Calculated properties

formula; symmetry; case; experiment; method; remark; result
KScO2; P63/mmc; (11-20) surface, 8.0 Å film; -; r2SCAN+D3(BJ); -; ionization potential 3.6 eV
V2TiSb; P42/mmc; neutral vanadium on the Ti site, 32-atom cell; -; DFT-HSE06; -; density of electronic states g(E) within roughly 0.4 eV on either side of the Fermi level 0.743 states/eV per atom
Sc5CN4; I4/m; (001) face, 4.5 Å film; -; TM; doubtful: it includes the strain energy of another functional's geometry; specific surface energy 1.5 J/m2
SrPtAs; I41md; (100) surface, 12.8 Å film; -; DFT (LDA); doubtful: it includes the strain energy of another functional's geometry; specific surface energy 1.2 J/m2
Ni2Pt; C2/m; (100) face, 7.7 Å film; -; DFT-r2SCAN; -; "density of electronic states g(E) within roughly 0.2 eV on either side of the Fermi level 0.774 states/eV per atom; spin polarization ratio near the Fermi energy -64.30 %; largest atomic spin magnetic moment 1.094 μB"
α-CsReO4; I41/amd; -; CsReO4 (orthorhombic H0_4, Pnma): density 4.99 g/cm³; DFT-r2SCAN; -; "lattice constant a 5.910 Å; cell parameter along the c axis 14.76 Å; ρ 4.936 g cm⁻³; average distance from each atom to its closest neighbor 1.967 Å; smallest interatomic separation 1.741 Å"
Al4Ga2N3As3; P3m1; neutral As on the N site (AsN) (next to 4 Al), 36-atom cell; -; DFT-r2SCAN; -; "mean outward displacement of first-shell atoms from the defect site 0.399 Å; largest host-atom relaxation distance 0.488 Å"
Ru2Ca2O7; I41/amd; substitutional Se impurity at the O site (SeO) (next to 4 Ca), 1 in 28; -; DFT-PBEsol; -; density of electronic states g(E) within roughly 0.4 eV on either side of the Fermi level 0.553 states/eV per atom
NiFe3Mn; I4mm; -; -; MEAM (force field); -; min. optical phonon freq. at Γ (imag. as negative) 157.2 cm⁻¹
CrClBr2; C2/m; atomically thin sheet, 1 layer; -; DFT-HSE06; -; E_vac − E_CBM 4.4 eV
CuBaSe2; P4/nmm; (001) face, 9.4 Å film; -; MACE-MPA-0 (machine-learned potential); -; specific surface energy 0.2 J/m2
Ag3RhCa4; R-3m; -; -; DFT-HSE06; doubtful: it includes the strain energy of another functional's geometry; ΔH_f -0.3 eV/atom
SmKS2; R-3m; -; -; LDA+U; -; "density of electronic states g(E) within roughly 0.2 eV on either side of the Fermi level 1.048 states/eV per atom; Fermi velocity averaged over the Fermi surface 1.267 10⁵ m/s; spin polarization ratio near the Fermi energy 79.29 %; largest atomic spin magnetic moment 5.259 μB"
Ag3BrI2; Imm2; (010) face, 20.2 Å film; -; DFT-PBEsol; -; theoretical lowest direct bandgap 1.362 eV
ordered Ge0.75Si0.25; Pmc21; (010) face, 20.6 Å film, hydrogen-capped; -; DFT (LDA); -; E_vac − E_CBM 3.9 eV
Zn4Cd2S5Se; Cm; neutral native Cd interstitial (Cd_i), 36-atom cell; -; rev-vdW-DF2; -; "theoretical largest energy gap near the Fermi level 0.377 eV; theoretical electronic gap between occupied and empty levels 0.000 eV"